DFT results

According to r2SCAN, BaPd2Au [R-3m] has a resistivity times mean free path along worst axis of 39.3 ×10⁻¹⁶ Ω m².

According to r2SCAN, GaCo₂Y [R3̄m, No. 166] has a resistivity times mean free path along worst axis of 21.8 ×10⁻¹⁶ Ω m² and a spin polarisation of current of 47 %.

At the r2SCAN level, NiSmSi₃ [Cmmm, No. 65] shows a resistivity times mean free path along worst axis of 48.2 ×10⁻¹⁶ Ω m².

At the r2SCAN level, Zr₉S₂ [I4₁/amd, No. 141] shows a resistivity times mean free path along worst axis of 40.4 ×10⁻¹⁶ Ω m².